PdPtGe (I-4m2), Co substituting for Pt, 12.5% Co by DFT (PBEsol) => average DOS within approximately ±0.4 eV of the Fermi level 0.405 states/eV per atom
tetragonal MgPt2Ni (I4/mmm, No. 139) by DFT (r2SCAN) => formation energy -0.5 eV per atom
Hf4PtS10 (C2/m) by HSE06+D3(BJ) (remark: doubtful: it includes the strain energy of another functional's geometry) => formation energy -1.6 eV per atom
hexagonal RuNi2Cu(11-20) slab (P-6m2, No. 187), film thickness 6.4 Å by DFT (PBEsol) => surface energy per unit area 2.7 J m-2
hexagonal CaCo3B2 (P6/mmm, No. 191), neutral C interstitial, 36-site supercell by hybrid DFT (HSE06) => average DOS within approximately ±0.4 eV of the Fermi level 0.187 states/eV per atom
Ta4GaTe4S4 (F-43m) by optB88-vdW => average volume per atom 25 Å³ per atom
tetragonal Rh3Ni(100) slab (I4/mmm, No. 139), film thickness 7.4 Å by optPBE-vdW => workfunction 5.3 eV
monoclinic ScInAl4N6 (Cm, No. 8) by DFT-LDA => hole eff. mass (directional harmonic avg.) 1.119 m0
ScGeSe3 (Cmc21), sheet, 2 layers by LDA (VWN) => average DOS within approximately ±0.2 eV of the Fermi level 0.276 states/eV per atom
rhombohedral NiCu2Al (R3m, No. 160) by DFT (r2SCAN) => average volume per atom 12 Å³ per atom
Sn2Ge3S2Se3 (Cm), Li substituting for Ge (site 1 of 3), 1 in 9 by vdW-DF-C09 (remark: doubtful: it includes the strain energy of another functional's geometry) => substitutional energy -1.6 eV
orthorhombic WMo7N4 (Pmm2, No. 25), neutral W-on-Mo antisite (site 7 of 7), 24-site supercell by DFT (r2SCAN) => average outward movement of the atoms coordinating the defect site -0.014 angstrom, maximum change in position of a host atom 0.030 angstrom